tBuCOOH adsorbed on Ru(0001), with a quarter layer of O in hcp hollows (2×2) (non-dissociative adsorption, θ = 0.99 nm⁻²) was studied in r2SCAN+rVV10, where its total Bader charge summed over the adsorbate atoms, net of nuclear charge equals 0.04 e and its ΔΦ_ads equals -0.94 eV. Mo((CH3)3CNH2)(NH2) adsorbed on Mo/N-terminated β-Mo2N(001) was studied in rev-vdW-DF2, where its q_Bader(ads) equals 0.07 e, its ΔWF on adsorption, 1.08 nm² per adsorbate equals -1.27 eV and its wavenumber of the stiffest harmonic adsorbate mode equals 3393 cm^-1. Within rev-vdW-DF2, CC(O)CHC(C)O on O/Rh(211) at an O precoverage of 5.6 atoms/nm² (1.07 nm² surface supercell) (remark: the layer rearranges into a higher form than its reference, and a lower one may exist; the search may have missed a lower arrangement of the layer) is found to have a q_Bader(ads) of -1.05 e, a work-function difference between the surface with and without the adsorbate of 0.35 eV and a wavenumber of the stiffest harmonic adsorbate mode of 3065 cm^-1. Within rev-vdW-DF2, CH₂NH₂ adsorbed on the Si-terminated NiSi₂(111) surface is found to have a q_Bader(ads) of -0.47 e, a ΔWF on adsorption, 1.15 nm² per adsorbate of 0.03 eV and a wavenumber of the stiffest harmonic adsorbate mode of 3418 cm^-1. Within r2SCAN+rVV10, TiCl4 adsorbed on graphite(0001) (non-dissociative adsorption, θ = 0.77 nm⁻²) is found to have a total Bader charge summed over the adsorbate atoms, net of nuclear charge of -0.07 e and a ΔΦ_ads of 0.48 eV. Within rev-vdW-DF2, H₂ on Mo(110) in the presence of preadsorbed Cp (1.7 × 10¹⁴ cm⁻²) (1.75 nm² surface supercell) is found to have a q_Bader(ads) of -0.22 e, a work-function difference between the surface with and without the adsorbate of -0.05 eV and a wavenumber of the stiffest harmonic adsorbate mode of 2191 cm^-1. SF4 adsorbed on Si0.5Ge0.5(100)-(2×1), with one H on each dimer atom (coverage 0.82 per nm², intact) was studied in r2SCAN+rVV10 (remark: one random arrangement of the alloy; at best metastable, as a reacted form is lower in r2SCAN+rVV10), where its total Bader charge summed over the adsorbate atoms, net of nuclear charge equals -0.07 e and its ΔE_vac on adsorption equals 0.16 eV. Si(OEt)4 adsorbed on amorphous SiO2 with 4.1 Si-CH3 per nm² (coverage 0.69 per nm², intact) was studied in r2SCAN+rVV10 (remark: one small patch, and a learned potential made the glass), where its total Bader charge summed over the adsorbate atoms, net of nuclear charge equals 0.00 e and its ΔE_vac on adsorption equals -0.01 eV. Within rev-vdW-DF2, SiH2 adsorbed on Si-terminated ZrSi2(021) (axes c < a < b) is found to have a q_Bader(ads) of -0.27 e, a ΔWF on adsorption, 0.92 nm² per adsorbate of -0.29 eV and a wavenumber of the stiffest harmonic adsorbate mode of 2126 cm^-1. CH₂CHC adsorbed on the Al-terminated Al₃Ta(110) surface was studied in rev-vdW-DF2, where its q_Bader(ads) equals -2.31 e, its ΔWF on adsorption, 1.4 nm² per adsorbate equals 0.09 eV and its wavenumber of the stiffest harmonic adsorbate mode equals 3006 cm^-1. Rh(CH₂CHCH₂)(CO) on Si-terminated RhSi(011) in the MnP structure, indexed with b < a < c was studied in rev-vdW-DF2, where its q_Bader(ads) equals -0.82 e, its ΔWF on adsorption, 1.58 nm² per adsorbate equals -0.24 eV and its wavenumber of the stiffest harmonic adsorbate mode equals 3109 cm^-1. SiClCH₂CHCH₂ on Ni-terminated δ-Ni₂Si(100), axes b < a < c was studied in rev-vdW-DF2, where its q_Bader(ads) equals 0.02 e, its ΔWF on adsorption, 1.05 nm² per adsorbate equals -0.39 eV and its wavenumber of the stiffest harmonic adsorbate mode equals 3094 cm^-1. MoO₂Cl₂ on unpassivated AlN(10-10) (non-dissociative adsorption, θ = 1.08 nm⁻²) was studied in r2SCAN+rVV10 (remark: partly dissociated, with a bond stretched by over 18%; at best metastable, as a reacted form is lower in r2SCAN+rVV10), where its total Bader charge summed over the adsorbate atoms, net of nuclear charge equals -0.64 e and its ΔE_vac on adsorption equals 0.62 eV. Within r2SCAN+rVV10, SiH₃(NiPr₂) on hydroxylated wz-ZnO(10-10) (3.0 terminal OH, 3.0 bridging OH, 3.0 H₂O per nm²) (non-dissociative adsorption, θ = 0.75 nm⁻²) (remark: at best metastable, as a reacted form is lower in r2SCAN+rVV10) is found to have a total Bader charge summed over the adsorbate atoms, net of nuclear charge of 0.04 e and a ΔE_vac on adsorption of -0.19 eV. Within rev-vdW-DF2, Ta(HCl)NCl₂ on N-terminated ε-TaN(10-11) (remark: some starts fell apart, so it may be short-lived) is found to have a q_Bader(ads) of -0.56 e, a ΔWF on adsorption, 1.12 nm² per adsorbate of 0.16 eV and a wavenumber of the stiffest harmonic adsorbate mode of 2772 cm^-1. Within rev-vdW-DF2, cyclo[CH₂CH₂CHCHCH](ads) on CoSi₂(110), Co/Si-terminated is found to have a q_Bader(ads) of -0.67 e, a ΔWF on adsorption, 1.21 nm² per adsorbate of -0.59 eV and a wavenumber of the stiffest harmonic adsorbate mode of 3084 cm^-1. Within rev-vdW-DF2, N(CH₃)₂ on Al/Co-terminated CoAl(110) is found to have a q_Bader(ads) of -0.67 e, a ΔWF on adsorption, 0.91 nm² per adsorbate of -0.72 eV and a wavenumber of the stiffest harmonic adsorbate mode of 2963 cm^-1. Within rev-vdW-DF2, a single I atom adsorbed on Si-terminated C54 TiSi₂(111) at a precoverage of 15.4 Si nm⁻² (1.36 nm² surface supercell) (remark: the surface itself rearranges; the layer rearranges into a lower form than its reference; the layer is metastable) is found to have a q_Bader(ads) of -0.47 e, a work-function difference between the surface with and without the adsorbate of 0.17 eV and a wavenumber of the stiffest harmonic adsorbate mode of 140 cm^-1. Ni(CH3C(O)CC(CH3)O) adsorbed on Al/Ni-terminated NiAl(110) was studied in rev-vdW-DF2, where its q_Bader(ads) equals -1.72 e, its ΔWF on adsorption, 0.94 nm² per adsorbate equals -1.00 eV and its wavenumber of the stiffest harmonic adsorbate mode equals 3068 cm^-1. Within rev-vdW-DF2, H adatom on Ir(111) already carrying 7.8 CH₃ species/nm² (1.03 nm² surface supercell) is found to have a q_Bader(ads) of -0.07 e, a work-function difference between the surface with and without the adsorbate of 0.02 eV and a wavenumber of the stiffest harmonic adsorbate mode of 2210 cm^-1. Within r2SCAN+rVV10, Ta(NtBu)(NEt2)3 adsorbed on β-Si3N4(0001) with 6.0 OH and 6.0 NH per nm² (non-dissociative adsorption, θ = 0.67 nm⁻²) (remark: the surface is metastable, as it has a lower form; at best metastable, as a reacted form is lower in r2SCAN+rVV10) is found to have a total Bader charge summed over the adsorbate atoms, net of nuclear charge of 0.12 e and a ΔE_vac on adsorption of -0.71 eV. Within r2SCAN+rVV10, OH(ads) on surface-fluorinated monoclinic-phase HfO₂(-111) with 18.3 F per 100 Å² (non-dissociative adsorption, θ = 0.76 nm⁻²) (remark: the surface is metastable, as it has a lower form; a bond of the surface opens) is found to have a total Bader charge summed over the adsorbate atoms, net of nuclear charge of -0.64 e, a ΔE_vac on adsorption of -0.28 eV and an absolute Hirshfeld spin moment of the adsorbate of 0.01 Bohr magnetons. cyclo[CH(SiCl)CHCHCHCH]/TiSi(210) (Si termination, b < c < a) was studied in rev-vdW-DF2, where its q_Bader(ads) equals -0.53 e, its ΔWF on adsorption, 0.97 nm² per adsorbate equals -0.36 eV and its wavenumber of the stiffest harmonic adsorbate mode equals 3135 cm^-1. Within rev-vdW-DF2, cyclo[CH2CH2CHCHCH2CHCHCH] adsorbed on Al-terminated θ-CuAl2(001) is found to have a q_Bader(ads) of -2.05 e, a ΔWF on adsorption, 1.46 nm² per adsorbate of -0.20 eV and a wavenumber of the stiffest harmonic adsorbate mode of 2991 cm^-1. Ta(NMe2)5 adsorbed on W(110), with half a layer of O in threefold hollows (2×1) (non-dissociative adsorption, θ = 0.88 nm⁻²) was studied in r2SCAN+rVV10, where its total Bader charge summed over the adsorbate atoms, net of nuclear charge equals 0.15 e and its ΔΦ_ads equals -1.33 eV. SiMe2(OMe)2 adsorbed on bare Cu(111) (coverage 1.14 per nm², intact) was studied in r2SCAN+rVV10, where its total Bader charge summed over the adsorbate atoms, net of nuclear charge equals -0.05 e and its ΔΦ_ads equals -1.71 eV. Within rev-vdW-DF2, adsorbed CHCHCHCHCCHC on Ni(111) is found to have a q_Bader(ads) of -1.10 e, a ΔWF on adsorption, 0.85 nm² per adsorbate of -1.05 eV and a wavenumber of the stiffest harmonic adsorbate mode of 3053 cm^-1. Within r2SCAN+rVV10, acetic acid adsorbed on Si(111), with one Cl on each top Si atom (non-dissociative adsorption, θ = 0.87 nm⁻²) is found to have a total Bader charge summed over the adsorbate atoms, net of nuclear charge of 0.00 e and a ΔE_vac on adsorption of -0.07 eV. Within r2SCAN+rVV10, atomic H adsorbed on bare TiN(111), ending in Ti (surface coverage 1.08 /nm²) (remark: the slab's magnetism is unchecked; the slab's magnetism is probably much exaggerated) is found to have a total Bader charge summed over the adsorbate atoms, net of nuclear charge of -0.73 e, a ΔΦ_ads of -0.02 eV and an absolute Hirshfeld spin moment of the adsorbate of 0.02 Bohr magnetons. CF₄/hydroxylated α-Al₂O₃(0001), bridging OH density 15.3 nm⁻² (non-dissociative adsorption, θ = 0.73 nm⁻²) was studied in r2SCAN+rVV10, where its total Bader charge summed over the adsorbate atoms, net of nuclear charge equals -0.02 e and its ΔE_vac on adsorption equals 0.01 eV. hexafluoroacetylacetone (enol) adsorbed on bare Ge(100), with buckled dimers (p(2×2)) (non-dissociative adsorption, θ = 0.78 nm⁻²) was studied in r2SCAN+rVV10, where its total Bader charge summed over the adsorbate atoms, net of nuclear charge equals -1.08 e and its ΔE_vac on adsorption equals 0.38 eV. CH₃C(C)CH₂ adsorbed on the Si-terminated TaSi₂(10-12) surface was studied in rev-vdW-DF2 (remark: the surface itself rearranges), where its q_Bader(ads) equals -1.81 e, its ΔWF on adsorption, 1.53 nm² per adsorbate equals -0.42 eV and its wavenumber of the stiffest harmonic adsorbate mode equals 3019 cm^-1.